Computed values

* AlS [Fm-3m, No. 225]: vdW-DF-cx bulk modulus B 72 GPa
* MgHg2SSe2 [P1]: GGA-PBEsol bulk modulus B 52 GPa
* AuBa2Si [R3m, No. 160]: PET-MAD-S 1.6 (machine-learned potential) bulk modulus B 18 GPa
* VSn2O6 [C2/m]: MACE-MPA-0 (machine-learned potential) bulk modulus B 130 GPa
* Fe5Co6Al [Immm]: PET-OMat-S (machine-learned potential) bulk modulus B 182 GPa
* SrCa3Pt2Pd [R3m]: GGA-PBEsol bulk modulus B 53 GPa
* ordered W0.5Mo0.5Pd2 [P4/mmm, No. 123]: PET-OMat-S (machine-learned potential) bulk modulus B 193 GPa
* Sr2GeAsSb [P-1]: PET-OMat-S (machine-learned potential) bulk modulus B 28 GPa
* CoPSe [Pca21, No. 29]: GGA-PBEsol bulk modulus B 159 GPa
* B3PAsSb [Cm, No. 8]: MACE-MPA-0 (machine-learned potential) bulk modulus B 144 GPa
* PtPd4Ag2Au2 [Immm]: PET-OMAD-S (machine-learned potential) bulk modulus B 173 GPa
* BeMnTe2 [Cm, No. 8]: GGA-PBEsol (remark: not the ground state) bulk modulus B 50 GPa
* MnFe2Co3 [Cmmm]: MEAM (force field) bulk modulus B 195 GPa
* Zr3Rh2PdAl3 [P-62m]: MACE-MPA-0 (machine-learned potential) bulk modulus B 146 GPa
* PdPt2Sr4 [R-3m, No. 166]: r²SCAN bulk modulus B 45 GPa
* Pt2VTa [C2/m, No. 12]: SevenNet-0 (machine-learned potential) bulk modulus B 240 GPa
* SbAt3 [R-3]: PET-MAD-S 1.6+D3(BJ) (machine-learned potential) bulk modulus B 14 GPa
* La3Te2S [P-3m1, No. 164]: SevenNet-0 (machine-learned potential) bulk modulus B 59 GPa
* RhAg2Sc3Ge3 [Amm2, No. 38]: GGA-PBEsol bulk modulus B 119 GPa
* Bi3Ti8Hf4Sb [Cm, No. 8]: PET-MAD-S 1.6 (machine-learned potential) bulk modulus B 99 GPa
* Zn3PtSc3Si2 [P-62m, No. 189]: GGA-PBEsol bulk modulus B 116 GPa
* In2Ag2Au3 [P-1, No. 2]: GGA-PBEsol (remark: doubtful: it relaxed to a cell whose proportions differ from the given one's by over 8%) bulk modulus B 116 GPa
* Ba2GeBi2 [C2/m, No. 12]: GGA-PBEsol bulk modulus B 32 GPa
* Ga4InP3As2 [Imm2, No. 44]: PET-MAD-S 1.6 (machine-learned potential) bulk modulus B 68 GPa